First-principles data

compound & symmetry & case & functional & remark & heat of formation [eV/atom] & lab value \\
\hline
CdRbSbBr₃Cl₃ & P1 & - & rSCAN & doubtful: it includes the strain energy of another functional's geometry & -1.3 & - \\
LaBaSiGe & Cmc2₁ & - & PBEsol & - & -0.7 & - \\
KCNS & Pbcm & - & PBEsol & - & -0.4 & formation enthalpy -48.62 kcal/mol (298 K, thiocyanate) \\
Al₂In₂ScN₅ & Cm & - & RPA@r²SCAN & - & -0.9 & - \\
KRbH₂I₄ & I422 & - & PBEsol & - & -0.9 & - \\
SnPdSe₄ & P2/m & nanosheet, 1-layer-thick film & PET-OMat-S (machine-learned potential) & doubtful: it includes the strain energy of another functional's geometry & -0.3 & - \\
LaAu2Ag2 & I4/mmm & - & PET-OMAD-S (machine-learned potential) & - & -0.4 & - \\
BaAu2SiS2Se2 & P21212 & - & r2SCAN & - & -0.9 & - \\
InMoO₄ & Cmmm & - & rVV10 & doubtful: it includes the strain energy of another functional's geometry & -1.9 & - \\
Cd₄MgO₅ & I4/mmm & - & HSE06 & - & -1.3 & - \\
Ti₄ZrHf₃Ge₄ & Amm2 & - & r2SCAN & - & -0.7 & - \\
Ga₂Se₅ & C2/m & nanosheet, 1-layer-thick film & rev-vdW-DF2 & - & -0.3 & - \\